At the LAK on r²SCAN geometries level, an In atom (bonded to 5 O; 3.90 Å from the defect) at an O vacancy holding one H (charge -1; as H on metal; the missing O was bonded to 2 In, 1 Ga and 1 Zn; nearest metals In at 1.3 Å, In at 2.1 Å, Ga at 2.3 Å, Zn at 2.7 Å and Ga at 3.4 Å) in amorphous phase of InGaZnO₄ (3 K/ps quench) (remark: such values missed their lab check, which had only other elements; a learned potential made the glass; metals trap two of the electrons, and in HSE06 such forms are almost never as stable as charge +1) shows a ¹¹⁵In quadrupolar coupling constant C_Q of -240 MHz.